LAK gives FeCoPtNi [Pmmm] (remark: doubtful: it includes the strain energy of another functional's geometry) a formation energy of -0.24 eV per atom.
GGA-PBE predicts that beta-Y2Si2O7 [C2/m] has a formation energy of -3.26 eV per atom.
AM05 gives HfW3O8 [P1] (remark: doubtful: it includes the strain energy of another functional's geometry) a formation energy of -2.06 eV per atom.
MACE-MPA-0+D3(BJ) (machine-learned potential) predicts that CaMg4O5 [R-3m] has a formation energy of -2.98 eV per atom.
GGA-PBEsol gives NiCuAl2 [Imm2] a formation energy of -0.32 eV per atom.
r²SCAN gives MnRuAs [P-62m] (remark: doubtful: it includes the strain energy of another functional's geometry) a formation energy of -0.40 eV per atom.
PBE+D3(BJ) gives a 2D slab of VSnS2Se2 [Pm] (1L nanosheet) a formation energy of -0.44 eV per atom.
GGA-PBE gives La2YNbO7 [Ama2] (remark: doubtful: it includes the strain energy of another functional's geometry) a formation energy of -3.36 eV per atom.